{"formula": "monoclinic HfO2", "case": "Sn_Hf–N_i complex, charge +2, spin 1/2, about C1 symmetry, nucleus: Hf with 7 O at 2.02 to 2.24 Å and 1 N at 2.60 Å, 2.6 Å from the atom with the most spin", "xc": "DD-PBE0 on HSE06 geometries", "remark": "the isotropic part lacks core polarization", "isotropic ¹⁷⁷Hf hyperfine coupling a [MHz]": 9.55, "axial ¹⁷⁷Hf hyperfine coupling b (A∥ = a + 2b) [MHz]": 0.77}
{"formula": "hydroxylated α-cristobalite SiO2(101) (single silanols, 4.9 OH/nm²)", "case": "C atom (in CHMnO2; bonded to H and 2 O) of the adsorbed product of the step O-Mn(EtCp)* + HCOOH → O-Mn(O2CH)* + EtCpH (earlier: Mn(EtCp)2 binds at O-H and loses EtCp as EtCpH), coverage 0.61 per nm²", "xc": "r²SCAN ΔSCF on r²SCAN+rVV10 geometries", "remark": "not checked against measurements; the product may have lower forms; less sure, as electrons probably drifted into a level that the hole pulls down", "core-level C 1s binding-energy shift (relative to C bonded to H and 2 O in gaseous HCOOH) [eV]": -1.40, "final-state (screening) part of the C 1s shift (relative to C bonded to H and 2 O in gaseous HCOOH) [eV]": -1.42}